Fe2CoPdN in P4/mmm
functional: r²SCAN + spin-orbit coupling
orbital moments (spins along a, Pd): 0.048 μB